{"formula": "ordered Pt₂Si₀.₂₅Ge₀.₇₅", "sg": "P4/mmm", "xc": "PBE", "E_f [eV/atom]": -0.47}